Calculated properties

DFT (PBE) gives the (100) surface of Al1 N3 Sc2 (Cmc21, #36) (5.3-Å-thick slab) (remark: doubtful: it includes the strain energy of another functional's geometry) an E_surf of 1.52 J/m^2.
DFT (r2SCAN) predicts that the (001) surface of Ag1 F4 Li1 (P21/c, #14) (8.1-Å-thick slab) has an E_surf of 0.25 J/m^2.
DFT (PBEsol) predicts that the (11-20) surface of Hg1 Mn1 Te2 (R3m, #160) (6.8-Å-thick slab) (remark: not the ground state) has an E_surf of 0.30 J/m^2.
PW91 predicts that the (001) surface of B33 ZrNi (Cmcm, #63) (6.1-Å-thick slab) has an E_surf of 2.13 J/m^2.
EAM (force field) gives the (001) surface of Au2 Pd1 (I4/mmm, #139) (11.8-Å-thick slab) an E_surf of 1.11 J/m^2.
PET-OMat-S+D3(BJ) (machine-learned potential) gives the (001) surface of Hf1 O4 V1 (P21, #4) (9.9-Å-thick slab) an E_surf of 2.72 J/m^2.
DFT (r2SCAN) predicts that the (11-20) surface of CrMo3C2N2 (P-6m2) (7.1 Å film) (remark: doubtful: it includes the strain energy of another functional's geometry) has an E_surf of 2.92 J/m^2.
DFT (PBEsol) predicts that the (0001) surface of hexagonal sodium bismuthide (P63/mmc, #194) (14.4-Å-thick slab) has an E_surf of 0.27 J/m^2.
r2SCAN+rVV10 gives the (101) surface of tetragonal thallium indium ditelluride (10.9-Å-thick slab) (remark: doubtful: it includes the strain energy of another functional's geometry) an E_surf of 0.48 J/m^2.
DFT (PBEsol) predicts that the (10-10) surface of Ga1 Pb1 Y1 (P-62m, #189) (13.3-Å-thick slab) has an E_surf of 0.86 J/m^2.
PBE+D3(BJ) predicts that the (0001) surface of InGaO3 (R-3) (4.7 Å film) (remark: doubtful: it includes the strain energy of another functional's geometry) has an E_surf of 1.45 J/m^2.
DFT-LDA gives the (11-20) surface of niccolite (nickel arsenide) (3.6-Å-thick slab) (remark: doubtful: it includes the strain energy of another functional's geometry) an E_surf of 1.04 J/m^2.